Compound & Case & Theory & Remark & Result \\
\hline
a free-standing (110) film of 6 cation layers cut from tetragonal (P42/nmc) Hf0.5Zr0.5O2 & indexed on a 3.6 × 3.6 × 5.2 Å cell, Hf and Zr in alternate planes, with 4 H2O taken up on each face per 26 Å² cell & one-shot HSE06 on r2SCAN+rVV10 orbitals and geometries & this method missed its lab check; some molecules are loosely bound and turn easily; sensitive to the arrangement of H; the k-mesh can miss a band edge & average bulk-referenced IP of the two surfaces 7.41 eV \\
nonpolar o-phase (Pbcn) ZrO$_2$ (010) film with 4 layers of metal ions and vacuum on both sides & indexed on a 5.0 × 5.6 × 5.2 Å cell, bare & r2SCAN+rVV10 & not checked against measurements; the Pbcn crystal isn't quite a minimum; it may have no barrier to the lower form; only metastable; the k-mesh can miss a band edge & IP (average of both sides) 4.57 eV; electron affinity averaged over both surfaces 1.33 eV; computed energy gap (counting any surface states) 3.25 eV \\
a free-standing (100) film of 6 cation layers cut from antipolar orthorhombic (Pbca) HfO2 & indexed on a 10.0 × 5.2 × 5.0 Å cell, with 3 H2O taken up on each face per 26 Å² cell & one-shot HSE06 on r2SCAN+rVV10 orbitals and geometries & not checked against measurements; some molecules are loosely bound and turn easily; sensitive to the arrangement of H; the k-mesh can miss a band edge & IP (average of both sides) 8.70 eV; electron affinity averaged over both surfaces 2.35 eV; computed energy gap (counting any surface states) 6.34 eV \\